Simulation summary

Ag6GaBi in Pmm2, no. 25 (-2.25% equibiaxial strain in (001)) was studied in GGA-PBEsol, where its density of electronic states g(E) within roughly 0.2 eV on either side of the Fermi level equals 0.292 states/eV per atom and its average in-plane stress (σ_xx + σ_yy)/2 (tensile > 0) equals -2.666 GPa. K3Cl2Br in Immm, no. 71 was studied in GGA-PBE, where its ΔE_f equals -1.93 eV/atom. Within GGA-PBEsol, Ca2PbZrO6 in Fm-3m, no. 225 (using the Sr2PbZrO6 cell parameters) is found to have a lowest optical-branch frequency at the BZ center (negative for an imaginary mode) of -228.6 cm^-1. Fe2Rh3In in P-3m1, no. 164 (+1% equibiaxial strain in (11-20)) was studied in PET-OMat-S (machine-learned potential), where its volume per atom equals 14.9 A^3/atom. Within PET-OMat-S (machine-learned potential), Co3SeSi2S in R3m, no. 160 is found to have a ΔE_f of -0.21 eV/atom. Sc4In3N7 in C2/m, no. 12 (under uniaxial strain of -2% in the [010] direction) was studied in SevenNet-l3i5 (machine-learned potential), where its volume per atom equals 12.1 A^3/atom. Within HSE, zincblende HfC is found to have a theoretical energy band gap of 0.92 eV. Within GGA-PBEsol, In3AlN3As in Pm, no. 6 is found to have a ΔE_f of -0.13 eV/atom. Within DFT-LDA, ZrTi2NbN4 in Cmmm, no. 65 is found to have a density of electronic states g(E) within roughly 0.2 eV on either side of the Fermi level of 0.417 states/eV per atom. Within r²SCAN, Pb6S3SeTe2 in C2/m, no. 12 (remark: doubtful: it includes the strain energy of another functional's geometry) is found to have a ΔE_f of -0.61 eV/atom. Sr4Bi3 in I-43d (+1.2% uniaxial strain along [111]) was studied in GGA-PBE, where its energy relative to the unstrained structure equals 0.436 meV atom⁻¹ and its applied uniaxial stress (σ > 0 for tension) equals 0.316 GPa. Within r²SCAN, La5LuO9 in Cm, no. 8 is found to have an electron effective mass of 1.56 m_0.